Calculated properties

## chlorinated m-HfO₂(1̄11), Cl areal density 9.2 × 10¹⁴ cm⁻², reaction Hf* + 4 Cl* + CF3COOH(g) → Hf vacancy + HfCl3(CF3COO)(g) + HCl(g) at a top Hf atom (originally bonded to 4 O and 3 Cl), 1.31 nm² surface cell
HSE06-D3(BJ)//r²SCAN+rVV10 results
remark: r2SCAN+rVV10 missed its lab check on which materials etch; includes the strain of a crowded layer; may include a rearrangement of the surface
overall reaction energy per removed atom: 2.11 eV

## Cu3Al (Pmmn), free-standing 0.47 nm diameter [100] nanowire, with the a axis shorter than b, 6 atoms per repeat, as Al2Cu4
PBEsol on rescaled r²SCAN geometries results
remark: this method missed its lab check on elements' work functions
work function: 4.00 eV

## chlorine substituting for oxygen in amorphous indium zinc oxide with In:Zn = 1:1, mean value over the sites
HISS + transition-state theory with r²SCAN prefactors results
remark: a learned potential made the glass; not checked against measurements; a lower hop is often missed; one hop doesn't show how mobile it is
log10 of the Cl hopping rate in s⁻¹ over the lowest barrier, charge state +1, at 100 °C: -16.7
log10 of the Cl hopping rate in s⁻¹ over the lowest barrier, charge state +1, at 250 °C: -8.1
log10 of the Cl hopping rate in s⁻¹ over the lowest barrier, charge state +1, at 400 °C: -3.4

## diamond (carbon), substitutional Mg (MgC), total spin moment of 3 μB in the +1 charge state and 2 μB in the 0 charge state
DFT (r2SCAN) results
remark: this method missed its lab check
(0/1+) donor level above the valence band: 0.88 eV
(0/1+) donor level below the conduction band: 3.48 eV

## amorphous gallium zinc oxide with an atomic Ga:Zn ratio of 1:1, Zn atom (with a share of the trapped electrons; neighbours O at 1.88, 2.09 and 2.23 Å; nearest metal Ga at 2.34 Å; 1.87 Å from the defect) at an O vacancy (charge 0; the missing O was bonded to 2 Ga and 1 Zn; nearest metals Ga at 1.4 Å, Zn at 1.9 Å, Ga at 2.0 Å, Ga at 3.3 Å and Ga at 3.4 Å)
DFT (r2SCAN) results
remark: such values missed their lab check; a learned potential made the glass
⁶⁷Zn C_Q: -33.4 MHz
quadrupolar asymmetry parameter η_Q: 0.64

## bare ZrN(100) surface, ordered monolayer of the amine C18H39N (R-NH2 → RNH2*, R = octadecyl), molecules packed at 3.82 per nm², 2 to a cell
rev-vdW-DF2 results
remark: this kind of calculation missed its lab check; such tilts were far too large
average tail tilt angle from the surface normal: 49 °

## BN (F-43m), Mg on B's site, charge 0, spin 1/2, about C3v symmetry, nucleus: Mg with 4 N at 1.82 to 1.87 Å, part of the defect, 1.87 Å from the atom with the most spin
hybrid DFT (HSE06) results
remark: the isotropic part lacks core polarization
²⁵Mg A-tensor eigenvalue closest to zero: 2.47 MHz
intermediate-magnitude principal value of the ²⁵Mg hyperfine tensor: 13.3 MHz
largest-magnitude principal value of the ²⁵Mg hyperfine tensor: 13.3 MHz

## wurtzite AlN (P63mc), Ag on Al's site, net spin 2 μB at charge 0 and 1 μB at charge -1
HISS results
mass-weighted structural difference ΔQ = (Σ m_i ΔR_i²)^½ between charge states 0 and -1: 1.05 amu^½ Å
peak atomic displacement for the 0/-1 charge-state pair: 0.06 angstrom